First-principles data

When PdNiO₃ (space group R3̄) (at a temperature of 600 K) is calculated with r2SCAN+U, the 50% quantile of the κ_L-weighted phonon frequency distribution for a 100 nm grain size is 107 cm^-1 and the 90% quantile of the κ_L-weighted phonon frequency distribution for a 100 nm grain size is 212 cm^-1.
When BeAl2SiN4 (space group I-42m) is calculated with r²SCAN, the electronic contribution to the dielectric constant is 4.26, the ionic contribution to the dielectric constant is 4.32, the index of refraction (n) is 2.07, the Δn is 0.001, the sub-bandgap reflectance is 0.121 and the electronic polarizability α_e is 9.36 Å³ per formula unit.
We ran r2SCAN and HSE06 on cuspidine-type Ga₂Gd₄O₉ and found that its electronic contribution to the dielectric constant is 3.57, its ionic contribution to the dielectric constant is 11.2, its index of refraction (n) is 1.89, its Δn is 0.027, its sub-bandgap reflectance is 0.095 and its electronic polarizability α_e is 23.9 Å³ per formula unit.
When Rh₃La₇ (space group P6₃mc) is calculated with r²SCAN, the energy below which phonons contribute half of the electrical resistivity at 77 K is 6.9 meV.
We ran r2SCAN+rVV10 on PtMn₂Se₆ (space group C2/m) (at a temperature of 300 K) and found that its lattice thermal conductivity is 17 W/mK, its isotope-pure lattice thermal conductivity (LTC) is 18 W/mK, its κ_L at 100 nm grain size is 8.9 W/mK, its lattice thermal diffusivity α_L is 9.7 mm²/s, its C_V is 1.77 MJ/(m³ K) and its mode-heat-capacity-weighted average anharmonic linewidth as a percentage of frequency is 0.48.
When AlYb₂Si₂ (space group P4/mbm) is calculated with r²SCAN, the phonon cut-off frequency ν_max is 407 cm^-1, the ⟨ω_ph⟩ is 189 cm^-1, the Debye temperature θ_D from the average phonon frequency is 363 K, the largest phonon band gap is 97 cm^-1, the zero-point energy is 35.2 meV/atom and the c_V(298 K) is 0.268 J/(g K).
When Al₃Li₄Ge₃O₁₂Cl sodalite is calculated with r²SCAN, the ω_LO,max is 908 cm^-1.
We ran r²SCAN on CsCl-type CuSc and found that its Sc root mean square displacement (1D RMSD) at 0 K is 0.048 Å and its Cu root mean square displacement (1D RMSD) at 0 K is 0.054 Å.
When Ca2VO3 (space group P-3m1) (at 300 K) is calculated with r2SCAN+U, the frequency below which phonons contribute 50% of κ_L is 133 cm^-1 and the frequency below which phonons contribute 90% of κ_L is 263 cm^-1.
When Sr₃Li₄Ge₂N₆ (space group C2/m) is calculated with r²SCAN, the Li phonon band center is 426 cm^-1, the Sr phonon band center is 125 cm^-1, the Ge phonon band center is 260 cm^-1 and the N phonon band center is 443 cm^-1.
We ran r²SCAN on Pd2Al (space group Pnma) and found that its Pd root mean square displacement (1D RMSD) at 0 K is 0.037 Å and its Al root mean square displacement (1D RMSD) at 0 K is 0.053 Å.
We ran r²SCAN on Zn₃Cs₂O₄ (space group Ibam) (remark: without LO-TO splitting) and found that its highest optical phonon frequency at Γ is 535 cm^-1.
We ran r2SCAN+rVV10 and r2SCAN on BaCa2SbAs (space group P4mm) (remark: signs depend on the cell's orientation) and found that its piezoelectric stress constant (e15) is 0.00 C/m², its piezoelectric stress constant (e31) is 0.13 C/m² and its piezoelectric stress constant (e33) is -0.56 C/m².
We ran r²SCAN on SnNa₂F₆ (space group P4₂/mnm) and found that its averaged Na self-IFC is 61 N/m, its averaged Sn self-IFC is 586 N/m and its averaged F self-IFC is 129 N/m.
When Cr₃YBa₂O₇ (space group Pmmm) is calculated with r2SCAN+U, the Ba phonon band center is 112 cm^-1, the Y phonon band center is 166 cm^-1, the Cr phonon band center is 277 cm^-1 and the O phonon band center is 388 cm^-1.
We ran r2SCAN+rVV10 on Bi₂Ge₃Te₆ (space group R3m) (at a temperature of 600 K) (remark: metallic, and in good metals electrons carry most of the heat; the lattice part leaves out scattering by electrons, so may be too high) and found that its lattice thermal conductivity is 0.69 W/mK, its isotope-pure lattice thermal conductivity (LTC) is 0.70 W/mK, its κ_L at 100 nm grain size is 0.66 W/mK, its lattice thermal diffusivity α_L is 0.51 mm²/s, its C_V is 1.35 MJ/(m³ K) and its mode-heat-capacity-weighted average anharmonic linewidth as a percentage of frequency is 4.6.
When conduction-band electrons in ZnSe (space group R3m) is calculated with r2SCAN with spin–orbit coupling, the (S²σ/τ)_max at room temperature is 1.4 ×10¹⁰ W/(m K² s), the (S²σ/τ)_max at T = 600 K is 3.9 ×10¹⁰ W/(m K² s) and the (S²σ/τ)_max at T = 900 K is 7.0 ×10¹⁰ W/(m K² s).
When positive charge carriers (holes) in AlInAg₂O₄ (space group P3̄m1) is calculated with HSE06 with spin–orbit coupling, the Seebeck coefficient at 600 K and a carrier concentration of 1e+18 cm⁻³ is 827 uV/K, the Seebeck coefficient at 600 K and a carrier concentration of 1e+19 cm⁻³ is 629 uV/K, the Seebeck coefficient at 600 K and a carrier concentration of 1e+20 cm⁻³ is 430 uV/K and the Seebeck coefficient at 600 K and a carrier concentration of 1e+21 cm⁻³ is 230 uV/K.
When InHg₂AgSe₄ (space group Cm) is calculated with r2SCAN+rVV10 (remark: without LO-TO splitting), the highest optical phonon frequency at Γ is 217 cm^-1.
We ran r²SCAN on CuAu-type In₀.₅Ga₀.₅P and found that its largest electro-optic tensor element r_ij is 2.13 pm/V, its maximum n³r is 64.0 pm/V and its largest n³r divided by the dielectric constant along the field is 5.21 pm/V.
When 14H-SiC is calculated with r²SCAN (remark: signs depend on the cell's orientation), the piezoelectric stress constant (e15) is 0.03 C/m², the piezoelectric stress constant (e22) is 0.00 C/m², the piezoelectric stress constant (e31) is 0.00 C/m² and the piezoelectric stress constant (e33) is 0.02 C/m².
When MoTlCs₂F₆ (space group Fm3̄m) is calculated with r2SCAN+U (remark: has imaginary modes), the largest imaginary phonon frequency is -44 cm^-1 and the phonon cut-off frequency ν_max is 523 cm^-1.
We ran r²SCAN on TiCuBi₂O₆ (space group P2₁/c) (remark: has imaginary modes; without LO-TO splitting) and found that its highest optical phonon frequency at Γ is 656 cm^-1.
We ran r2SCAN with spin–orbit coupling on conduction-band electrons in Ba₃BN₃ (space group P4/mmm) (remark: The undoped crystal's own electrons and holes change the coefficient by 10 μV/K or more up to 10¹⁸ per cm³ at 900 K, and the second set's often at heavier doping and lower temperature too. Those values hang on the gap, and on giving electrons and holes the same relaxation time. r2SCAN usually makes a gap too narrow. HSE06 gives these bands a gap of 1.31 eV) and found that its Seebeck coefficient at room temperature and a carrier concentration of 1e+18 cm⁻³ is -411 uV/K, its Seebeck coefficient at room temperature and a carrier concentration of 1e+19 cm⁻³ is -219 uV/K, its Seebeck coefficient at room temperature and a carrier concentration of 1e+20 cm⁻³ is -73 uV/K and its Seebeck coefficient at room temperature and a carrier concentration of 1e+21 cm⁻³ is -42 uV/K.
When conduction-band electrons in HT-PtTiGe (space group Pnma) is calculated with HSE06 with spin–orbit coupling, the Seebeck coefficient at room temperature and a carrier concentration of 1e+18 cm⁻³ is 14 uV/K, the Seebeck coefficient at room temperature and a carrier concentration of 1e+19 cm⁻³ is 8 uV/K, the Seebeck coefficient at room temperature and a carrier concentration of 1e+20 cm⁻³ is -41 uV/K and the Seebeck coefficient at room temperature and a carrier concentration of 1e+21 cm⁻³ is -31 uV/K.
When ZrSrO₃ (space group P4mm) is calculated with r²SCAN, the low-frequency dielectric constant is 104.0. In experiments on ZrSrO3 (Pnma), the static permittivity is 30 (ceramic, at 11 GHz).
When Cd5Se4S (space group P3m1) (at 300 K) is calculated with r2SCAN+rVV10, the 50% quantile of the κ_L-weighted phonon frequency distribution for a 100 nm grain size is 37 cm^-1 and the 90% quantile of the κ_L-weighted phonon frequency distribution for a 100 nm grain size is 106 cm^-1.
We ran r2SCAN+rVV10 on C4H4BrN2NaO3 (space group C2/c) and found that its Na phonon band center is 183 cm^-1, its C phonon band center is 941 cm^-1, its O phonon band center is 504 cm^-1, its N phonon band center is 748 cm^-1, its H phonon band center is 1665 cm^-1 and its Br phonon band center is 83 cm^-1.
We ran r²SCAN on NaNdO2 (space group I41/amd) (remark: 4f levels left out) and found that its theoretical band gap is 4.04 eV.
We ran r2SCAN+rVV10 on In₃ScY₂Se₆ (space group C2/m) and found that its c_V(298 K) is 0.279 J/(g K).
When Cr₃B₇O₁₃Br (space group F4̄3c) (at a temperature of 600 K) is calculated with r2SCAN+U, the median mean free path of heat-carrying phonons is 29 nm, the median group velocity of heat-carrying phonons is 4.4 km s⁻¹ and the τ_median of heat-conducting phonons is 6.8 ps.
When half-Heusler BiNiHo is calculated with r²SCAN, the ⟨ω_ph⟩ is 123 cm^-1, the Debye temperature θ_D from the average phonon frequency is 236 K, the largest phonon band gap is 0 cm^-1, the zero-point energy is 22.9 meV/atom and the c_V(298 K) is 0.168 J/(g K).